First-principles data

Compound  Symmetry  Case  Functional  Remark  Result
GaIn2BSb4  Pm  -  PET-OMat-S (machine-learned potential)  without LO-TO splitting  highest optical phonon frequency at Γ 482 cm⁻¹
HfZr5N6  P2/m  +2.4% biaxial strain in the (001) plane  r²SCAN  -  calculated energy gap 0.00 eV